Simulation summary

According to r2SCAN+rVV10, NaLa3S4 [Pm-3m] has a mass per unit volume of 4.74 g/cm³, a formation energy with respect to competing phases of -13 meV atom⁻¹, a cohesive energy of 5.58 eV per atom and a N(E_F) of 0.27 per eV per atom.
In the lab, BaTiO3 (phase II) shows a density of 6.02 g/cm³ (calculated density, as from X-ray cell). According to r²SCAN, rhombohedral BaTiO3 [R3m] has a mass per unit volume of 5.94 g/cm³ and a cohesive energy of 6.46 eV per atom.
According to r2SCAN+rVV10, Pb3SnSiS7 [P63, No. 173] has a mass per unit volume of 5.67 g/cm³, a formation energy with respect to competing phases of 25 meV atom⁻¹ and a cohesive energy of 3.92 eV per atom.
According to r²SCAN, YAu6 [R-3, No. 148] (no spin) has a mass per unit volume of 16.09 g/cm³, a cohesive energy of 3.94 eV per atom and a N(E_F) of 0.307 per eV per atom.
At the r²SCAN level, HoNiB4 [I4/mmm, No. 139] shows a mass per unit volume of 7.46 g/cm³, a formation energy with respect to competing phases of -33 meV atom⁻¹ and a N(E_F) of 0.28 per eV per atom.
At the GGA-PBEsol level, BaMgTa2O6 [Fm-3m, No. 225] shows a mass per unit volume of 7.91 g/cm³ and a N(E_F) of 0.27 per eV per atom.
At the r²SCAN level, MoMn2P12 [C2/c] shows a mass per unit volume of 4.42 g/cm³, a formation energy with respect to competing phases of 11 meV atom⁻¹ and a cohesive energy of 3.87 eV per atom.
According to GGA-PBEsol, Y2RhH2 [I4/mmm, No. 139] has a mass per unit volume of 6.45 g/cm³ and a N(E_F) of 0.33 per eV per atom.
According to r2SCAN+rVV10, La2Br [P-3m1, No. 164] has a mass per unit volume of 5.40 g/cm³, a cohesive energy of 4.29 eV per atom and a N(E_F) of 0.515 per eV per atom.
According to r2SCAN+U, chromium antimonate [Cmmm, No. 65] has a mass per unit volume of 6.09 g/cm³ and a formation energy with respect to competing phases of 10 meV atom⁻¹.
According to r²SCAN, magnesium metaborate [P21/c, No. 14] has a mass per unit volume of 3.29 g/cm³, a formation energy with respect to competing phases of 37 meV atom⁻¹ and a cohesive energy of 6.36 eV per atom.
At the r2SCAN+rVV10 level, LiLaI2 [P63/mmc, No. 194] shows a mass per unit volume of 5.55 g/cm³, a cohesive energy of 3.45 eV per atom and a N(E_F) of 0.225 per eV per atom.